Q: What does ωB97M-V//ωB97X-D3(BJ) give for the gas-phase dissociative electron attachment e⁻ + IrCp(vtms)(CO) → Ir(vtms)(CO)⁻ + Cp (vtms: vinyltrimethylsilane) (remark: not checked against measurements)?
A: The thermodynamic threshold (T = 0 K) is 2.38 eV.

Task: estimate the PBEsol on rescaled r2SCAN geometries result for an excess carbon atom in a-W64B20N16 (in one cell, at the highest saddle of the easiest endless path, with nearby atoms B 1.68, W 2.02, W 2.08, W 2.22, W 2.35 Å away, without zero-point energy) (remark: not checked against measurements; a site's energy may be too low, if the glass itself settled; a most stable site has a host atom moved to another place, and a lower one may have been missed; for H in metallic glasses such barriers are mostly above the measured ones; a learned potential made the glass).
Answer: diffusion energy barrier 2.91 eV

Q: What does HSE06 on r2SCAN geometries give for cleavage along a (10-10) plane decorated with Ni interstitials in hexagonal AlN in No. 186 (wurtzite structure, 1.62 Ni per nm² or 1 per 4 primitive cells of the plane, neutral cell, cut between atomic planes 1.79 Å apart, with Al and N outermost on both sides) (remark: not checked against measurements; may depend on the slab's thickness)?
A: The segregation energy per Ni atom from the bulk to the relaxed fracture surface (negative for an embrittler) is -3.37 eV, the relative shift of the relaxed separation work from the pure-crystal value is -18.7 % and the relaxed work of separation W_sep (both surfaces combined) is 3.80 J/m2.

Task: estimate the DFT (r2SCAN) result for interstitial Na at the core of the 90° Shockley partial dislocation with Si core atoms in cubic SiC in No. 216 (Burgers vector 1/6⟨112⟩, line along ⟨110⟩, glide plane (111), core structure: glide set, with the double-period reconstruction, one defect per 12.3 Å of line).
Answer: nearest-neighbour distance of Na in the bulk, charge state +1 1.99 Å and q_Löwdin(Na), bulk, defect charge +1 0.80 e

Task: estimate the r2SCAN+rVV10 result for perovskite SrZrO3 with 1 In for Zr and 1 interstitial H in 8 formula units (lowest arrangement found, stress-free, space group P1, pseudocubic axes a ≤ b ≤ c) (remark: not checked against measurements).
Answer: lattice parameter a 4.096 Å, lattice parameter b 4.111 Å, unit-cell dimension c 4.125 Å, formula-unit volume 69.44 Å3, mean octahedron–anion–octahedron bond angle 154.7 degrees and largest absolute difference between a cell angle and 90° 0.7 degrees

Task: estimate the ωB97M-V/SMD//B3LYP-D4 result for TS2 for the aqueous H2SO5 oxidation of the Si-Si bond in the SiH(SiH3)(OH)-SiH3 silicon cluster (3 further explicit waters, etchant at 1 mol/L, its parts already together, multistep oxidation; at this point: 2 Si-O bonds form, Si-Si breaks, O-O breaks and H transfer) (remark: probably too high, as this functional overestimates saddles with a long O-O bond).
Answer: Wiberg bond index of the Si–Si bond to the leaving group 0.70, q_IAO(central Si) 0.78 e, IAO charge on the leaving Si 0.44 e and Wiberg bond order (WBO) of the forming silicon–oxygen bond 0.08

Q: What does r2SCAN+rVV10//rev-vdW-DF2 give for the reaction NiCl2* + SiH3* → NiCl* + SiH3Cl* on Ni/Si-terminated NiSi(010) (axes b < a < c) (remark: this method puts whole depositions too far uphill; a pose with a barely broken bond is lower)?
A: The ΔrE for separately adsorbed species is -0.02 eV.

Task: estimate the r2SCAN+rVV10 result for perovskite-type SrZrO3 in which zinc replaces 1 of the strontium atoms in 8 formula units (stress-free, space group Pm, pseudocubic axes a ≤ b ≤ c) (remark: this method missed its lab check; the cell is polar, so this may be a frozen ferroelectric's response).
Answer: soft-mode frequency ωs in the a direction 226 1/cm, soft-mode frequency ωs in the b direction 201 1/cm, soft-mode frequency along the c axis 205 1/cm, relative weight of the soft mode in the phonon part of the permittivity (E ∥ a) 0.28, ratio of the soft-mode dielectric strength to the ionic permittivity along b 0.19 and fraction of the c-axis ionic permittivity due to the soft mode 0.20

Q: What does DD-PBE0 on r2SCAN geometries give for an extra Ca atom in amorphous Zr2Al2O7 (charge +2, mean over cells) (remark: not checked against measurements; a learned potential made the glass; a lower path may be missing)?
A: The barrier for 10 Å migration out of its deepest site is 4.29 eV.

Task: estimate the DFT (r2SCAN) result for oxygen interstitial near the heterointerface of an amorphous Al2O3 film on amorphous InGaZnO4 (5.0 Å into the amorphous Al2O3 from interface 2, bonded to 1 O at charge +2, bonded to 3 Al at charge -2) (remark: one site in one model; the glass itself may hold the carrier; its depth differs with its charge; the same calculation in HSE06 missed its lab check).
Answer: defect level (0/-2) above EV of a-InGaZnO4 1.23 eV

Q: What does DFT (r2SCAN) give for wurtzite Al0.75Sc0.25N co-doped with Mg (8.33% of cation sites) and Si (8.33% of cation sites) (stress-free, one quasi-random Al28Sc12Si4Mg4N48 cell, lowest unconstrained path found for polarization reversal in 48 formula units) (remark: not checked against measurements)?
A: The ferroelectric switching energy barrier is 67.6 meV per formula unit.

Q: What does HSE06 on r2SCAN geometries give for an In atom (bonded to 4 O; 3.59 Å from the defect) at an O vacancy holding two H (charge 0; as two H on metals; the missing O was bonded to 1 In and 3 Zn; nearest metals Zn at 1.8 Å, In at 1.8 Å, Zn at 2.2 Å, Zn at 2.7 Å and In at 3.2 Å) in amorphous In-Zn oxide (In:Zn = 1:2) (remark: such values missed their lab check, which had only other elements; a learned potential made the glass)?
A: The ¹¹⁵In nuclear quadrupole coupling constant (C_Q) is -247 MHz.

Q: What does r2SCAN+rVV10 give for a single Bi adatom on Ag(100) (remark: this method missed its lab check on metal adatoms)?
A: The adatom binding energy relative to the free atom (negative = bound) is -2.864 eV.

Task: estimate the r2SCAN on r2SCAN+rVV10 geometries result for a C atom (in C10H14InO4; bonded to H and 2 C; one of 2 alike) of the adsorbed product of the step O-H* + In(acac)3 → O-In(acac)2* + Hacac on hydroxylated wurtzite ZnO(0001), with 5.6 bridging OH per nm² (coverage 0.92 per nm²) (remark: the slab has an unscreened polarization field; the product may have lower forms).
Answer: net Bader charge of the carbon atom in the ground state 0.00 e, Bader charge of C with the core hole (hole charge included) -1.25 e and change in adsorbate Bader electron population from the ground state to the core-hole state (overestimates electron transfer) 0.14

Q: What does LC-ωPBE-D3(BJ)/SMD//B3LYP-D4 give for the aqueous cleavage of the Si-Si bond of Si(OH)3-SiH2SiH3 (a cluster model of silicon) by water (3 further explicit waters, in pure water, associative path) (remark: this method missed its lab check; in ωB97M-V/SMD it lies below a neighboring minimum, so is no barrier from that side)?
A: The ΔG of TS1 for Si-O bond formation at 25 °C with respect to the separate reactants is 53.2 kJ/mol.

Q: What does LAK with a full core hole on r2SCAN geometries give for a random O atom in a-In-Zn-O (cation ratio In:Zn = 1:5) (defect-free) (remark: such values missed their lab check; a learned potential made the glass)?
A: The normalized first moment of the O K-edge XAS (528 to 548 eV, 1 eV broadening, aligned to the measured ZnO peak), averaged across the 6 sites with bonds to 2 In and 2 Zn is 538.54 eV, the normalized first moment of the O K-edge XAS (528 to 548 eV, 1 eV broadening, aligned to the measured ZnO peak), averaged across the 4 sites with bonds to 1 In and 2 Zn is 538.33 eV, the normalized first moment of the O K-edge XAS (528 to 548 eV, 1 eV broadening, aligned to the measured ZnO peak), averaged across the 20 sites with bonds to 1 In and 3 Zn is 538.59 eV and the O K-edge NEXAFS centroid position (528 to 548 eV, broadened by 1 eV, energy axis calibrated on the experimental ZnO peak, mean of the 16 absorbing sites with a first coordination shell of 4 Zn) is 538.50 eV.

Q: What does LAK ΔSCF on r2SCAN geometries give for an Al atom (bonded to 1 O at 1.86 Å and 6 Ti at 2.73 to 3.18 Å; 2.8 Å from the defect's centre; in the electrode's outer plane) at Si on Ti's site (in the electrode's outer plane) in a stack of Ti3AlC–monoclinic HfO2–Ti3AlC junction with all three layers (001)-oriented (remark: atoms' shifts narrowly missed their lab check; one small model of the interface; atoms move off their sites; the stack's own moments are left out; the frozen core made Al's shifts 12% off in test molecules)?
A: The Al 2p core-level shift (CLS) referenced to the same atom in the defect-free cell is 0.82 eV.

Task: estimate the DFT (PBEsol) result for In_2 on hydroxylated m-HfO2(-111) (2.3 terminal and 2.3 bridging OH groups per nm²) (lowest form found, unreacted with the surface) (remark: the same calculation in r2SCAN+rVV10 missed its lab check).
Answer: island binding energy per atom with respect to well-separated adatoms (> 0 if bound) 0.24 eV, adatom detachment energy (one atom, final state an isolated adatom) 0.48 eV and cluster binding energy per atom with respect to atoms in vacuum (> 0 if bound) 1.65 eV

Task: estimate the optB88-vdW//rev-vdW-DF2 result for the conversion of surface-bound SiH4 to surface-bound SiH3 and one H adatom on Mo(110) with acac preadsorbed at an areal density of 1.7 nm⁻² (1.75 nm² cell, acac: acetylacetonate) (remark: the same calculation in rev-vdW-DF2 missed its lab check on clean surfaces' barriers; an adsorbed state may be short-lived; the search may have missed a lower arrangement of the layer; no saddle, as the path falls straight to the products; the top lies below the separated reactants or products).
Answer: E_max(proposed path) − E(separately adsorbed products) 0.59 eV

Q: What does r2SCAN+rVV10 give for the band of the rock of CH3 bonded to Si (mixed with the antisymmetric Si-C stretch of CH3 bonded to Si; the 2nd highest in wavenumber of 3 such; 2 modes per cell) at the reacting site after the step O-H* + SiMe3(NMe2) → O-SiMe3* + HNMe2 on Si0.5Ge0.5(100) with OH bonded to each dimer's Si and H bonded to its Ge, alternating from side to side along the dimer row (1.2 nm² cell) (remark: one random arrangement of the alloy; the product may have lower forms)?
A: The lower end of the band's harmonic frequency range is 767 1/cm and the highest harmonic frequency in the band is 773 1/cm.

Task: estimate the DFT (r2SCAN) result for cubic InAs in No. 216 (in shear on (111) along [1-10], other stresses relaxed).
Answer: deformation energy (1.4% strain in shear) 0.4 meV atom⁻¹, deformation energy (3.5% strain in shear) 2.4 meV atom⁻¹, deformation energy (7% strain in shear) 9.7 meV atom⁻¹, deformation energy (10.5% strain in shear) 21.6 meV atom⁻¹, deformation energy (14% strain in shear) 37.8 meV atom⁻¹ and deformation energy (17.5% strain in shear) 57.6 meV atom⁻¹

Q: What does optB86b-vdW on r2SCAN geometries give for Ti migration by the vacancy mechanism in AuAl2 in Fm-3m (on Al's site, paired with a vacancy of Al) (remark: not checked against measurements; activation energies built on it missed their lab check)?
A: The migration barrier in all three dimensions is 1.00 eV and the maximum saddle-point energy of the dopant-moving jumps, with the lowest dopant–vacancy pair as zero is 0.92 eV.

Q: What does DFT (LDA) give for Tm-doped tetragonal (P42/nmc) HfO2 with Tm on 6.25% of cation sites and compensating vacancies on 1.56% of O sites (stress-free, one quasi-random Hf30Tm2O63 cell) (remark: the same calculation in r2SCAN+rVV10 missed its lab check; linear only in small fields; functionals disagree widely)?
A: The orientationally averaged static dielectric constant, clamped cell is 42.4, the smallest principal component of the clamped static dielectric tensor is 21.2, the intermediate principal static dielectric constant at constant strain is 50.3 and the highest principal static k value at fixed strain is 55.6.

Q: What does r2SCAN on HSE06 geometries give for the complex formed by a substitutional N impurity at the O site and a substitutional F impurity at the O site (NO–FO) in periclase (MgO) (charge +1, spin 1/2, about C2 symmetry, nucleus: O with 6 Mg at 2.08 to 2.14 Å, 2.96 Å from the atom with the most spin, mean of 2 alike)?
A: The ¹⁷O quadrupole coupling constant is 0.38 MHz and the spin density integrated over the atom's Voronoi cell is 0.008 electrons.

Task: estimate the RPBE//rev-vdW-DF2 result for the reaction Ti(CH3CH(CH3)O)4(g) + 2 SiH4(g) → TiSi2(s) + 3 CH3C(CH3)O(g) + C2H2(g) + CO(g) + 8 H2(g) (remark: this method missed its lab check, putting depositions too far uphill).
Answer: ZPE-uncorrected reaction energy (electronic energies only) 8.47 eV, Gibbs free energy of reaction at 200 °C and 1 bar partial pressure of each gas 0.58 eV, Gibbs free energy of reaction at 300 °C and 1 bar partial pressure of each gas -0.79 eV and Gibbs free energy of reaction at 400 °C and 1 bar partial pressure of each gas -2.17 eV

Q: What does rev-vdW-DF2 give for the band of the Al-C stretch of CH3 bonded to Al (mixed with the skeletal bend at Al bonded to C and three O; rock of CH3 bonded to Al; one mode per cell) at the reacting site before the step O-AlMe(OiPr)* + H2O → O-Al(OH)(OiPr)* + CH4 (earlier: AlMe2(OiPr) monomer binds at O-H and loses Me as CH4) on amorphous InGaZnO4 surface model (OH coverage = 6.9 nm⁻²) (1.2 nm² cell) (remark: such values missed their lab check in r2SCAN+rVV10; one small patch, and a learned potential made the glass)?
A: The harmonic vibrational frequency is 665 1/cm.

Task: estimate the DFT (r2SCAN) result for wurtzite ZnS containing 41.7 at.% cadmium relative to total cations (stress-free, one quasi-random Zn28Cd20S48 cell, single domain) (remark: not checked against measurements).
Answer: 33 component of the piezoelectric strain tensor d 4.4 pm/V, 31 component of the piezoelectric strain tensor d -2.5 pm/V, 15 component of the piezoelectric strain tensor d -7.0 pm/V and effective d33,f of a film clamped by its substrate, along c 2.49 pm/V

Q: What does hybrid DFT (HSE06) give for the complex formed by a F interstitial and a substitutional Al impurity at the Zr site (F(i)–Al(Zr)) in monoclinic ZrO2 (charge -1, spin 1/2, about C1 symmetry, nucleus: O with 3 Zr at 2.05 to 2.11 Å, 4.6 Å from the atom with the most spin) (remark: this charge is never the stable one)?
A: The Fermi contact hyperfine coupling a_iso of ¹⁷O is -4.32 MHz, the ¹⁷O anisotropic hfi parameter (A∥ − a)/2 is -2.94 MHz, the ¹⁷O quadrupole coupling constant is -0.83 MHz, the asymmetry parameter η is 0.32, the spin density integrated over the atom's Voronoi cell is 0.017 electrons and the site-projected net spin of s character (PAW sphere) is 0.001 electrons.

Q: What does r2SCAN ΔSCF on r2SCAN+rVV10 geometries give for a surface O atom (bonded to Si, and to W of the adsorbate; 0.1 Å above the adsorbate-free surface's top heavy atom) beside the adsorbed product of the step O-H* + WF6 → O-WF5* + HF on SiO2(10-10) (α-quartz) hydroxylated with 7.6 vicinal silanols per nm² (coverage 0.76 per nm²) (remark: its lab check passed, but had no case like this; the product may have lower forms)?
A: The EB(O 1s) (adsorbate-free surface E_vac = 0, calibrated to one experimental line) is 538.57 eV, the O 1s binding energy shift relative to the substrate peak is 0.46 eV, the initial-state O 1s chemical shift referenced to the substrate signal is 1.13 eV and the screening component of the substrate-referenced oxygen 1s binding-energy shift is -0.67 eV.

Task: estimate the r2SCAN+rVV10 result for tetragonal (P42/nmc) HfO2 with Lu on 6.25% of the cation sites and compensating vacancies on 1.56% of the O sites (clamped to the polar phase's (111) plane at -2% biaxial strain, in its own lowest orientation, one quasi-random Hf30Lu2O63 cell) (remark: the tetragonal cell is distorted, and is tetragonal only on average).
Answer: Q_Bader(Lu), mean 2.24 e, Q_Bader(Hf), mean 2.73 e and Q_Bader(O), mean -1.37 e

Task: estimate the LAK on r2SCAN geometries result for cubic ZnS (F-43m) containing 4.0×10²⁰ cm⁻³ substitutional Cl on S sites (1.56% site fraction) (periodic array of neutral dopants, at the undoped r2SCAN lattice, no spin-orbit coupling) (remark: the same calculation in HSE06 missed its lab check).
Answer: rigid-band blue shift of the absorption edge of the undoped host at the same electron density 0.742 eV, rigid-band electron optical effective mass of the undoped host at equal carrier density 0.375 m₀ and bare plasma frequency ωp of the pristine host under rigid-band n-type doping to the same carrier density 1.21 eV

Q: What does HISS give for a La vacancy (VLa) in rhombohedral LaAlO3 (net spin 4 μB at charge +1 and 3 μB at charge 0) (remark: the spin is unsure; this method missed its lab check)?
A: The (0/+) charge transition level above the VBM is 0.71 eV and the (0/+) charge transition level below the CBM is 5.45 eV.